HfO2 with the monoclinic P21/c structure, Mn acceptors on 6.25% of the cation sublattice, O-site vacancies (3.12%) providing charge compensation, zero external stress, random alloy modelled by one Hf30Mn2O62 SQS by r2SCAN+rVV10 → density 9.773 g/cm³, effective polar phonon frequency 343 cm-1
amorphous SiO2 with 4.1 F per nm², etch step (*O)2SiF2 + CF3(g) → (*O)SiF2(CF3) + *O• (CF3• breaking the Si-O back bond, from the Si side), at a site with one Si that starts bonded to F at 1.56, F at 1.58, O at 1.60 and O at 1.61 Å, whose 1.61 Å bond breaks, 1.45 nm² cell by HSE06-D3(BJ)//r2SCAN+rVV10 with a ωB97M-V cluster correction (remark: not checked against measurements; one patch of a glass that a learned potential made; one site of one small amorphous model; the surface is metastable, as it has a lower form) → adsorption energy before reaction (negative if bound) -0.11 eV, reaction energy (from the separated reactants to the product) 2.51 eV
interfacial C at coincident Cu(001)/TiN(001), 0.83 nm² of interface per solute atom, surface cell ratio 13:9, relative rotation 33.7°, residual TiN strain 1.5% / 1.5% by RPBE (remark: the same calculation in r2SCAN missed its lab check; an idealized interface, with no sites tried inside the TiN) → Rice-Wang change in the work of separation per solute atom (negative if embrittling) (solute on the TiN fracture surface) 0.68 eV
gas-phase dissociative ionization e⁻ + GaMeF2 → GaF2⁺ + CH3 + 2 e⁻ by PBE0-D3(BJ)//ωB97X-D3(BJ) (remark: not checked against measurements) → thermochemical threshold energy at 0 K 12.53 eV